Computed values

PBE run on B3PAsSb [P3m1] finished: lowest optical phonon at the zone centre (negative if imaginary) = 105.0 cm⁻¹, mean electronic relative permittivity = 10.36, long-wavelength refractive index (mean over directions) = 3.218